Simulation summary

We ran r²SCAN on Cu at the (11-23)[1-100] symmetric tilt grain boundary in hcp Ru (one solute atom per 0.83 nm²) (remark: this method missed its lab check) and found that its solute segregation energy to the lowest-energy site from a substitutional site in bulk Ru (negative if bound) is -0.69 eV.